formula	space group	theory	result
C7H18N2O6	P21, monoclinic	r2SCAN+rVV10	nearest-neighbour H–O distance 0.97 angstrom; nearest-neighbour H–N distance 1.05 angstrom; nearest-neighbour C–H distance 1.09 angstrom; nearest-neighbour C–O distance 1.24 angstrom
Zr3Pd2Ga4	C2/m, monoclinic	r2SCAN	nearest-neighbour Pd–Ga distance 2.54 angstrom; nearest-neighbour Zr–Ga distance 2.85 angstrom
CsBePaS4	P21/m, monoclinic	r2SCAN+rVV10	nearest-neighbour Be–S distance 2.08 angstrom; nearest-neighbour Pa–S distance 2.60 angstrom; nearest-neighbour Cs–S distance 3.36 angstrom
KMn2InBr6	C2/c, monoclinic	r2SCAN+U+rVV10	nearest-neighbour Mn–Br distance 2.46 angstrom; nearest-neighbour In–Br distance 3.15 angstrom; nearest-neighbour K–Br distance 3.27 angstrom
YNi2	P6/mmm, hexagonal	r2SCAN	NN Ni–Ni separation 2.27 angstrom; nearest-neighbour Y–Ni distance 2.97 angstrom
CuAuAl2O4	P-6m2	r2SCAN	nearest-neighbour Cu–O distance 1.86 angstrom; nearest-neighbour Al–O distance 1.91 angstrom; nearest-neighbour Au–O distance 2.12 angstrom
ScCoNi2Ga4	R-3m, rhombohedral	r2SCAN	nearest-neighbour Ni–Ga distance 2.43 angstrom; nearest-neighbour Co–Ga distance 2.47 angstrom; nearest-neighbour Sc–Ga distance 2.81 angstrom
SrSiF	R-3m, rhombohedral	r2SCAN	NN Si–Si separation 2.46 angstrom; nearest-neighbour Sr–F distance 2.48 angstrom
K3NpMo2O10	P-1, triclinic	r2SCAN+U	nearest-neighbour Mo–O distance 1.74 angstrom; nearest-neighbour Np–O distance 1.84 angstrom; nearest-neighbour K–O distance 2.63 angstrom
Li2GaMoF8	Cmmm, orthorhombic	r2SCAN+U	nearest-neighbour Ga–F distance 1.84 angstrom; nearest-neighbour Li–F distance 2.01 angstrom; nearest-neighbour Mo–F distance 2.02 angstrom
Mg7Zn5	C2/m	r2SCAN	NN Zn–Zn separation 2.59 angstrom; nearest-neighbour Mg–Zn distance 2.70 angstrom
RbNa3SnO4	I41/a, tetragonal	r2SCAN	nearest-neighbour Sn–O distance 1.96 angstrom; nearest-neighbour Na–O distance 2.21 angstrom; nearest-neighbour Rb–O distance 2.96 angstrom
Li3ZnGa	P21/m	r2SCAN	NN Zn–Zn separation 2.57 angstrom; NN Li–Li separation 2.62 angstrom; nearest-neighbour Zn–Ga distance 2.62 angstrom; nearest-neighbour Li–Zn distance 2.63 angstrom
AgMn(IO3)3	P-1	r2SCAN+rVV10	nearest-neighbour I–O distance 1.81 angstrom; nearest-neighbour Mn–O distance 2.06 angstrom; nearest-neighbour Ag–O distance 2.26 angstrom
Cs3Ag2VCl9	P-3m1, trigonal	r2SCAN+U+rVV10	nearest-neighbour V–Cl distance 2.40 angstrom; nearest-neighbour Ag–Cl distance 2.55 angstrom; nearest-neighbour Cs–Cl distance 3.58 angstrom
Ba2Cu2Al	Immm, orthorhombic	r2SCAN	NN Cu–Cu separation 2.43 angstrom; nearest-neighbour Cu–Al distance 2.51 angstrom; nearest-neighbour Ba–Cu distance 3.44 angstrom
NiCu4Zn3	C2/m, monoclinic	r2SCAN	nearest-neighbour Ni–Cu distance 2.52 angstrom; NN Cu–Cu separation 2.53 angstrom; nearest-neighbour Cu–Zn distance 2.54 angstrom; NN Zn–Zn separation 2.56 angstrom
Li6SeBr2Cl2	C2/m, monoclinic	r2SCAN	nearest-neighbour Li–Cl distance 2.34 angstrom; nearest-neighbour Li–Se distance 2.47 angstrom; nearest-neighbour Li–Br distance 2.63 angstrom
LuCo6Ge6	P6/mmm, hexagonal	r2SCAN	nearest-neighbour Co–Ge distance 2.42 angstrom; NN Ge–Ge separation 2.42 angstrom; nearest-neighbour Lu–Ge distance 2.66 angstrom
La8Sn3Sb3	C2, monoclinic	r2SCAN+rVV10	nearest-neighbour La–Sn distance 3.22 angstrom; nearest-neighbour La–Sb distance 3.23 angstrom
MgPd2Zn	P4/mmm, tetragonal	r2SCAN	nearest-neighbour Pd–Zn distance 2.63 angstrom; nearest-neighbour Mg–Pd distance 2.75 angstrom
Ni15RhAl4	P4/mmm, tetragonal	r2SCAN	nearest-neighbour Ni–Al distance 2.48 angstrom; NN Ni–Ni separation 2.49 angstrom; nearest-neighbour Ni–Rh distance 2.50 angstrom
MnIrBr6	P-31m, trigonal	r2SCAN+U+rVV10	nearest-neighbour Ir–Br distance 2.49 angstrom; nearest-neighbour Mn–Br distance 2.62 angstrom
Cs3InSe3	C2/m, monoclinic	r2SCAN+rVV10	nearest-neighbour In–Se distance 2.55 angstrom; nearest-neighbour Cs–Se distance 3.47 angstrom